4H hexagonal Ag, +2.4% uniaxial strain along [11-20], other dimensions held / PBEsol (remark: without LO-TO splitting) / maximum zone-center phonon frequency (no LO-TO splitting): 172 cm^-1
Ag2CdSiSe2S2 (space group No. 7) / AM05 / me*: 0.14 m_e
ErIrSi3 (space group I4mm) / PBEsol+U+SOC / N(E) within ~0.2 eV of EF: 0.449 states/eV per atom / maximum spin magnetic moment on a single atom: 2.798 μ_B / maximum absolute local orbital moment: 3.949 μ_B
ZnCd3S2Te2 (space group Fmm2) / PET-OMAD-S (machine-learned potential) / Voigt–Reuss–Hill shear modulus: 17.40 GPa / aggregate Young's modulus Y (VRH): 46.87 GPa / Poisson's ratio νH in the Hill approximation: 0.347 / longitudinal acoustic velocity (polycrystalline average): 3.698 km/s / transverse elastic wave velocity in the polycrystal: 1.791 km/s / Debye characteristic temperature from elastic data: 198.2 K
Ag3Al (space group Cmmm) / optPBE-vdW / N(E) within ~0.2 eV of EF: 0.279 states/eV per atom / mean magnitude of the group velocity on the Fermi surface: 9.842 10⁵ m/s
Ir2In2B (space group No. 71) / PBEsol / wavenumber of the lowest-lying optical phonon at the Brillouin zone centre (negative if imaginary): 77.69 cm^-1
GeS2 (space group Fdd2), -0.8% uniaxial strain along [010] / HSE06 / computed bandgap: 3.51 eV [measured: unstrained GeS2 (amorphous): optical gap = 3.07 eV]
Ba4Zn (space group No. 139) / AM05 / cell volume per atom: 41.8 Å³/atom
LuCoPO (space group No. 129), +1.5% biaxial strain in the (001) plane, other dimensions held / LDA / N(E) within ~0.2 eV of EF: 0.404 states/eV per atom / spin polarization around the Fermi energy: -7.76 % / maximum spin magnetic moment on a single atom: 0.404 μ_B
Cs2AgRhCl6 (space group No. 225) / HISS+SOC / computed Eg (direct): 3.155 eV
InGaPSb (space group No. 31) / HSE06 (remark: doubtful: it includes the strain energy of another functional's geometry) / formation energy per atom: -0.25 eV/atom
Mg2Cd3ZnTe6 (space group No. 115) / PBEsol / elastic constant C13: 34.74 GPa / elastic constant C33: 52.57 GPa / elastic constant C44: 18.96 GPa / Poisson's ratio νH in the Hill approximation: 0.344 / longitudinal acoustic velocity (polycrystalline average): 3.406 km/s / transverse elastic wave velocity in the polycrystal: 1.661 km/s
Mg2Zn5S7 (space group No. 160) / vdW-DF-cx / computed Eg (direct): 2.161 eV
Ti4As5 (space group No. 87) / r2SCAN / cell volume per atom: 18.6 Å³/atom
Au2PdInSb (space group No. 156) / rVV10 / N(E) within ~0.2 eV of EF: 0.477 states/eV per atom
MgScTiCSn (space group No. 47), +0.75% uniaxial strain along [010] / r2SCAN / wavenumber of the lowest-lying optical phonon at the Brillouin zone centre (negative if imaginary): 124.2 cm^-1